First-principles data

Compound	Case	Theory	Remark	Result
amorphous InGaZnO_x (In/Ga/Zn molar ratio 1/4/1)	Ga atom (neighbours O at 1.82, 1.86, 1.87 and 1.91 Å; nearest metal In at 3.16 Å; 2.28 Å from the defect) at an O vacancy (charge +2; the missing O was bonded to 2 Ga and 1 Zn; nearest metals Zn at 2.0 Å, Ga at 2.3 Å, Ga at 2.6 Å, In at 3.0 Å and Ga at 3.7 Å)	LAK ΔSCF on r2SCAN geometries	not checked against measurements; a learned potential made the glass; includes a lasting rearrangement of the glass; without the cell's charged background, about 0.2 eV higher per unit of positive charge	XPS chemical shift ΔEb of the Ga 2p level relative to its mean in the defect-free film -0.34 eV
amorphous gallium-zinc oxide (5:1 Ga:Zn)	Ga atom (neighbours O at 1.82, 1.85, 1.87 and 1.89 Å; nearest metal Ga at 2.90 Å), melt-quench model no. 3, without defects	LAK ΔSCF on r2SCAN geometries	not checked against measurements; a learned potential made the glass	XPS chemical shift ΔEb of the Ga 2p level relative to its mean in the defect-free film 0.41 eV
amorphous-phase Ga₂O₃	metal atom (of those within 4 Å) whose 1s level changes most at interstitial H (charge +1)	HSE06 ΔSCF on r2SCAN geometries	not checked against measurements; a learned potential made the glass; without the cell's charged background, about 0.2 eV higher per unit of positive charge; some sites include a lasting rearrangement of the glass	avg. ΔBE(Ga 2p) (31 Ga sites, vs. mean Ga BE of the defect-free film) 0.28 eV; min. ΔBE(Ga 2p) (31 Ga sites, vs. mean Ga BE of the defect-free film) -0.49 eV; Ga 2p core-level binding energy shift relative to the Ga average in the defect-free film (maximum over 31 sites where the atom is Ga) 0.81 eV; mean shift in Ga 2p core-electron binding energy (ΔCEBE) across the 14 sites whose first coordination shell is 4 O, measured from the Ga average in the defect-free film 0.41 eV; mean shift in Ga 2p core-electron binding energy (ΔCEBE) across the 14 sites whose first coordination shell is 5 O, measured from the Ga average in the defect-free film 0.23 eV; mean shift in Ga 2p core-electron binding energy (ΔCEBE) across the 3 sites whose first coordination shell is 6 O, measured from the Ga average in the defect-free film -0.12 eV
CuAu-type GaInAs₂	antisite In on the As sublattice (InAs), In and Ga in alternate (001) planes (the real alloy is mostly random), charge +2, atom: Ga with 3 As at 2.43 to 2.49 Å and 1 In at 2.57 Å, 2.6 Å from the defect	HSE06 ΔSCF on r2SCAN geometries	such values missed their lab check, which had only other elements; the ground state's spin is unsure; one k-point can split like atoms by about 0.3 eV	Ga 2p core-level shift relative to the perfect crystal -0.05 eV
amorphous In-Ga oxide (In:Ga = 1:5)	Ga atom (with a share of the trapped electrons; neighbours O at 1.90, 1.91 and 1.92 Å; H at 2.17 Å; nearest metal Ga at 2.38 Å; 1.44 Å from the defect) at an O vacancy holding one H (charge -1; as H on metal; the missing O was bonded to 1 In and 2 Ga; nearest metals Ga at 1.4 Å, Ga at 1.6 Å, In at 2.4 Å, Ga at 2.8 Å and Ga at 3.4 Å)	r2SCAN ΔSCF	not checked against measurements; a learned potential made the glass; metals trap two of the electrons, and in HSE06 such forms are almost never as stable as charge +1; without the cell's charged background, about 0.2 eV higher per unit of positive charge	XPS chemical shift ΔEb of the Ga 2p level relative to its mean in the defect-free film -0.56 eV
Al₂O₃ (amorphous) on Ga₂O₃(2̄01) (β phase)	Ga atom (bonded to 4 O at 1.81 to 2.19 Å; 3.0 Å from the defect's centre; 4.3 Å into the β-Ga2O3 from the interface) at an O vacancy (charge +2; 3.1 Å into the β-Ga2O3 from the interface) in a stack	PBEsol ΔSCF on HSE06 geometries	atoms' shifts narrowly missed their lab check; one small model of the interface; the glass has partly ordered	Ga 2p core-level shift relative to the mean line in defect-free β-Ga₂O₃ 0.96 eV; initial-state part of the Ga 2p shift (relative to the mean line inside the β-Ga2O3 without the defect) 1.15 eV; final-state (screening) part of the Ga 2p shift (relative to the mean line inside the β-Ga2O3 without the defect) -0.19 eV
amorphous indium-gallium oxide (1:1 In:Ga)	Ga atom (neighbours O at 1.83, 1.83 and 1.86 Å; H at 1.56 Å; nearest metal Ga at 3.13 Å; 1.56 Å from the defect) at an O vacancy holding one H (charge +1; as H on metal; the missing O was bonded to 2 In and 2 Ga; nearest metals Ga at 1.6 Å, In at 2.2 Å, In at 2.3 Å, Ga at 2.6 Å and Ga at 3.6 Å)	r2SCAN ΔSCF	not checked against measurements; a learned potential made the glass; without the cell's charged background, about 0.2 eV higher per unit of positive charge	XPS chemical shift ΔEb of the Ga 2p level relative to its mean in the defect-free film 0.04 eV
amorphous indium-gallium oxide (1:2 In:Ga)	Ga atom (with a share of the trapped electrons; neighbours O at 1.86, 2.02 and 2.02 Å; nearest metal In at 2.64 Å; 4.79 Å from the defect) at interstitial H (charge -1; as a hydroxyl; nearest metals Ga at 2.4 Å, Ga at 2.5 Å, Ga at 2.8 Å, In at 2.9 Å and In at 3.2 Å)	r2SCAN ΔSCF	not checked against measurements; a learned potential made the glass; metals trap two of the electrons, and in HSE06 such forms are almost never as stable as charge +1; includes a lasting rearrangement of the glass; without the cell's charged background, about 0.2 eV higher per unit of positive charge	XPS chemical shift ΔEb of the Ga 2p level relative to its mean in the defect-free film -0.13 eV
amorphous In-Ga-Zn oxide (In:Ga:Zn = 1:2:1)	Ga atom (neighbours O at 1.85, 1.87, 1.88, 2.08 and 2.14 Å; nearest metal In at 2.99 Å), defect-free, quenched sample 7	r2SCAN ΔSCF	not checked against measurements; a learned potential made the glass	XPS chemical shift ΔEb of the Ga 2p level relative to its mean in the defect-free film 0.07 eV
non-crystalline Al₂O₃ layer over a non-crystalline InGaZnO₄ underlayer	Ga atom (bonded to 3 O at 1.79 to 1.83 Å and 1 F at 1.91 Å; bonded to the added F; 0.4 Å into the amorphous InGaZnO4 from the interface) at an O vacancy with added F (charge +1; 0.9 Å into the amorphous Al2O3 from the interface) in a stack	HSE06 ΔSCF	atoms' shifts narrowly missed their lab check; one small model of the interface; includes a wider rearrangement of the stack; atoms move off their sites	Ga 2p core-level shift (CLS) referenced to the same atom in the defect-free cell 0.57 eV
amorphous indium-gallium oxide (2:1 In:Ga)	Ga atom (with a share of the trapped electrons; neighbours O at 1.88, 1.91 and 1.92 Å; nearest metal In at 2.65 Å; 3.42 Å from the defect) at interstitial H (charge -1; as a hydroxyl; nearest metals In at 2.4 Å, Ga at 2.4 Å, In at 2.6 Å, In at 2.6 Å and In at 3.1 Å)	LAK ΔSCF on r2SCAN geometries	not checked against measurements; a learned potential made the glass; metals trap two of the electrons, and in HSE06 such forms are almost never as stable as charge +1; includes a lasting rearrangement of the glass; without the cell's charged background, about 0.2 eV higher per unit of positive charge	XPS chemical shift ΔEb of the Ga 2p level relative to its mean in the defect-free film -0.59 eV
amorphous InGaZnO_x (In/Ga/Zn molar ratio 1/1/2)	Ga atom (neighbours O at 1.87, 1.89, 1.91 and 2.17 Å; H at 1.69 Å; nearest metal Zn at 2.93 Å; 1.69 Å from the defect) at an O vacancy with one H 2.4 Å away (charge -1; as H on metal; the missing O was bonded to 1 In, 1 Ga and 2 Zn; the metals nearest to the vacant site are Zn at 1.5 Å, Zn at 1.6 Å, In at 2.0 Å, Ga at 3.0 Å and Ga at 3.6 Å)	r2SCAN ΔSCF	not checked against measurements; a learned potential made the glass; it may ionize in a larger cell; metals trap two of the electrons, and in HSE06 such forms are almost never as stable as charge +1; includes a lasting rearrangement of the glass; without the cell's charged background, about 0.2 eV higher per unit of positive charge	XPS chemical shift ΔEb of the Ga 2p level relative to its mean in the defect-free film -0.26 eV
amorphous gallium-zinc oxide (1:1 Ga:Zn)	Ga atom (neighbours O at 1.86, 1.89, 1.91, 1.91 and 2.28 Å; nearest metal Zn at 2.99 Å; 2.0 Å from the defect) at an O vacancy (charge +2; the missing O was bonded to 2 Ga and 1 Zn; nearest metals Zn at 1.8 Å, Ga at 2.0 Å, Ga at 2.4 Å, Ga at 3.0 Å and Zn at 3.2 Å)	HSE06 ΔSCF on r2SCAN geometries	not checked against measurements; a learned potential made the glass; without the cell's charged background, about 0.2 eV higher per unit of positive charge	XPS chemical shift ΔEb of the Ga 2p level relative to its mean in the defect-free film 0.47 eV
amorphous InGaZnO_x (In/Ga/Zn molar ratio 1/3/6)	Ga atom (with a share of the trapped electrons; neighbours O at 1.86, 1.88 and 1.90 Å; nearest metal Zn at 2.45 Å; 1.64 Å from the defect) at an O vacancy (charge 0; the missing O was bonded to 1 Ga and 3 Zn; nearest metals Zn at 1.5 Å, Ga at 1.6 Å, Zn at 2.0 Å, Zn at 2.7 Å and Zn at 3.5 Å)	HSE06 ΔSCF on r2SCAN geometries	not checked against measurements; a learned potential made the glass	XPS chemical shift ΔEb of the Ga 2p level relative to its mean in the defect-free film -0.62 eV
amorphous InGaZnO4	Ga atom (neighbours O at 1.80, 1.82, 1.86 and 1.89 Å; nearest metal Zn at 2.90 Å; 3.65 Å from the defect) at interstitial H (charge +1; as a hydroxyl; nearest metals Ga at 2.6 Å, In at 2.7 Å, In at 2.7 Å, Ga at 3.0 Å and Zn at 3.4 Å)	LAK ΔSCF on r2SCAN geometries	not checked against measurements; a learned potential made the glass; includes a lasting rearrangement of the glass; without the cell's charged background, about 0.2 eV higher per unit of positive charge	XPS chemical shift ΔEb of the Ga 2p level relative to its mean in the defect-free film -0.13 eV
amorphous InGaZnO_x (In/Ga/Zn molar ratio 3/2/1)	Ga atom (neighbours O at 1.82, 1.87 and 1.90 Å; H at 1.65 Å; nearest metal In at 3.23 Å; 1.65 Å from the defect) at an O vacancy holding two H (charge +2; as one H on metal and a hydroxyl; the missing O was bonded to 2 In, 1 Ga and 1 Zn; nearest metals Zn at 1.8 Å, Ga at 1.9 Å, In at 2.8 Å, In at 2.8 Å and In at 3.2 Å)	LAK ΔSCF on r2SCAN geometries	not checked against measurements; a learned potential made the glass; without the cell's charged background, about 0.2 eV higher per unit of positive charge	XPS chemical shift ΔEb of the Ga 2p level relative to its mean in the defect-free film 0.32 eV
amorphous InGaZnO_x (In/Ga/Zn molar ratio 2/3/1)	Ga atom (neighbours O at 1.87, 1.88, 1.94 and 2.08 Å; H at 1.71 Å; nearest metal Zn at 2.90 Å; 1.71 Å from the defect) at an O vacancy holding one H (charge -1; as H on metal; the missing O was bonded to 1 In and 2 Ga; nearest metals In at 1.8 Å, Ga at 1.8 Å, Ga at 2.4 Å, Zn at 2.8 Å and In at 2.9 Å)	HSE06 ΔSCF on r2SCAN geometries	not checked against measurements; a learned potential made the glass; metals trap two of the electrons, and in HSE06 such forms are almost never as stable as charge +1; without the cell's charged background, about 0.2 eV higher per unit of positive charge	XPS chemical shift ΔEb of the Ga 2p level relative to its mean in the defect-free film -0.39 eV
amorphous Ga-Zn oxide (Ga:Zn = 2:1)	Ga atom (with a share of the trapped electrons; neighbours O at 1.89, 1.91 and 1.97 Å; nearest metal Ga at 2.53 Å; 3.12 Å from the defect) at an O vacancy holding one H (charge -1; as H on metal; the missing O was bonded to 2 Ga and 1 Zn; nearest metals Ga at 1.8 Å, Ga at 1.9 Å, Ga at 3.1 Å, Ga at 3.1 Å and Zn at 3.3 Å)	HSE06 ΔSCF on r2SCAN geometries	not checked against measurements; a learned potential made the glass; metals trap two of the electrons; without the cell's charged background, about 0.2 eV higher per unit of positive charge	XPS chemical shift ΔEb of the Ga 2p level relative to its mean in the defect-free film -0.40 eV
Al₀.₂₅Ga₀.₇₅N grown pseudomorphically on GaN(0001)	Ga atom (bonded to 3 N at 1.86 to 1.87 Å; 2.4 Å from the defect's centre; 4.3 Å into the GaN from the interface at the N face (000-1) of GaN) at an N vacancy (charge +3; 3.6 Å into the GaN from the interface at the N face (000-1) of GaN) in a stack	HSE06 ΔSCF	atoms' shifts narrowly missed their lab check; one small model of the interface; the alloy is an ordered stand-in	Ga 2p core-level shift (CLS) referenced to the same atom in the defect-free cell 1.96 eV
amorphous InGaZnO_x (In/Ga/Zn molar ratio 3/1/1)	Ga atom (with a share of the trapped electrons; neighbours O at 1.89, 1.91 and 1.95 Å; nearest metal In at 2.66 Å; 1.62 Å from the defect) at an O vacancy holding one H (charge -1; as H on metal; the missing O was bonded to 3 In and 1 Ga; nearest metals Ga at 1.6 Å, In at 1.8 Å, In at 2.3 Å, In at 2.7 Å and In at 3.4 Å)	HSE06 ΔSCF on r2SCAN geometries	not checked against measurements; a learned potential made the glass; metals trap two of the electrons, and in HSE06 such forms are almost never as stable as charge +1; without the cell's charged background, about 0.2 eV higher per unit of positive charge	XPS chemical shift ΔEb of the Ga 2p level relative to its mean in the defect-free film -0.27 eV